First-principles data

With r²SCAN+SOC, we obtain for Ag2GeO3 in Cmc21 (remark: The undoped crystal's own electrons and holes change the coefficient by 10 μV/K or more up to 10¹⁸ per cm³ at 300 K, up to 10²⁰ at 600 K and up to 10²⁰ at 900 K, and the second set's often at heavier doping and lower temperature too. Those values, of which some even have their sign reversed, hang on the gap, and on giving electrons and holes the same relaxation time. r2SCAN usually makes a gap too narrow. HSE06 gives these bands a gap of 1.18 eV) a undoped conductivity over relaxation time (c, 300 K) of 0.026 ×10¹⁸ per Ω m s, a undoped conductivity over relaxation time (c, 600 K) of 0.69 ×10¹⁸ per Ω m s and a undoped conductivity over relaxation time (c, 900 K) of 2.5 ×10¹⁸ per Ω m s.